Simulation summary

[HISS] La2YNi (space group Pnma, orthorhombic), (110) surface plane, 8.6 Å film: calculated bandgap = 0.0 eV
[PBEsol+D3] CsO2Cl (space group Cmcm), (100) surface, 9.7 Å film: calculated bandgap = 2.4 eV
[vdW-DF-C09] Sr3CaPt2Pd (space group R3m, rhombohedral): calculated bandgap = 0.0 eV
[vdW-DF3-opt2] MgCo4Ge6 (space group I-42m): calculated bandgap = 0.0 eV
[DFT (r2SCAN)] ZrV2B2 (space group I4/mmm), (100) surface, 6.8 Å film: calculated bandgap = 0.0 eV
[GW (G0W0 from PBEsol)] BaCaTe4 (space group P4/nbm, tetragonal), (100) surface plane, 10.3 Å film: calculated bandgap = 2.3 eV
[DFT (LDA)] TiSTe (space group P2/m, monoclinic), 2D sheet, 1 layer: calculated bandgap = 0.0 eV
[PBEsol+DMFT] VPd3, thin film exposing the (111) face, about 11 Å thick: calculated bandgap = 0.0 eV